First-principles data

Within DFT (PBEsol), Pd3Al (space group Pm-3m, #221) is found to have a density of states within about 0.2 eV of the Fermi level of 0.801 states/eV per atom, a mean Fermi velocity of 3.537 10⁵ m/s, a shear modulus (Hill average) of 63.60 GPa, a Young's modulus (Hill average) of 171.8 GPa, an elastic constant C11 of 237.3 GPa and an elastic constant C12 of 169.2 GPa.

Within rVV10, C3H3BrN2O3 (space group P21/m, #11) ((001)-plane biaxial strain: +1%, cell clamped out of plane) is found to have an energy relative to the unstrained cell of 0.177 meV/atom and a mean in-plane stress, positive in tension of 0.228 GPa.

HfNi3 (space group Pmmn) (on the lattice of NbNi3) was studied in DFT (r2SCAN), where its bulk modulus equals 244 GPa.

Within PBEsol+DMFT, Rb2AuRhF6 (space group Fm-3m, #225) (using the Rb2AgRhF6 cell parameters) is found to have a largest lasting moment of a d shell in the paramagnet of 0.000 μB and a largest instantaneous moment of a d shell of 0.830 μB.